DFT results

ZnCdAs4 (space group F222)
functional: DFT (PBEsol)
highest zone-center phonon frequency of the computed cell: 254.9 cm⁻¹
enthalpy of mixing ΔH_mix from the I4122 end members CdAs2 and ZnAs2: -2.138 meV atom⁻¹

cubic Li1 Pd3 (space group Pm-3m), As-on-Li substitution (As_Li), 1 in 8
functional: DFT (PBE)
unit-cell edge length a: 3.895 Å
⟨d_NN⟩ (dopant site, 12-fold coordination): 2.763 Å
change in average atomic volume: 0.739 %

rock-salt calcium selenide
functional: DFT (PBEsol)
mean atomic volume: 25.2 Å3/atom

IrPdSi2 (space group Pmn21), (010) surface, 10.8 Å film
functional: r²SCAN+rVV10
remark: doubtful: it includes the strain energy of another functional's geometry
specific surface energy: 2.61 J m⁻²

In6SbAs2P3 (space group P31m), (10-10) surface, 6.5 Å film
functional: r²SCAN+D3(BJ)
calculated energy gap: 1.18 eV

hexagonal C2 Nb1 Si1 (space group P6_3mc)
functional: SevenNet-0 (machine-learned potential)
remark: doubtful: it relaxed to a cell whose proportions differ from the given one's by over 8%
isotropic shear modulus μ (Hill approximation): 58.61 GPa
E_Hill: 159.1 GPa
elastic stiffness coefficient c11: 288.0 GPa
elastic stiffness coefficient c12: 142.8 GPa
elastic stiffness coefficient c13: 159.0 GPa
elastic stiffness coefficient c33: 200.6 GPa

tetragonal Cl8 Co1 Li6 (space group I4/mmm)
functional: DFT (PBEsol)
unit-cell edge length a: 7.138 Å
unit cell dimension c: 10.10 Å

hexagonal Nb1 Se1 Te1 (space group P6_3mc), 2D slab, 4 layers
functional: DFT-LDA
DOS near E_F (about ±0.2 eV): 1.024 states/eV per atom

trigonal ordered W0.5Mo0.5SSe (space group P-3m1), Bi-on-W substitution (Bi_W), 1 in 6
functional: optB88-vdW
remark: doubtful
total magnetization of the cell: 0.262 μB
largest atomic spin magnetic moment: 0.073 μB

MgCdTe2 (space group I-42d), (110) surface, 4.6 Å film
functional: PBE0@PBE
calculated energy gap: 3.83 eV

monoclinic Ag1 Au1 K4 Sb2 (space group C2/m)
functional: DFT (PBE)
average distance d_avg from Au to the 2 nearest atoms: 2.693 Å
average distance d_avg from Ag to the 2 nearest atoms: 2.717 Å

orthorhombic Ge2 Sc1 V1 (space group Pmn2_1)
functional: DFT-LDA
remark: doubtful: it includes the strain energy of another functional's geometry
enthalpy of formation: -0.51 eV/atom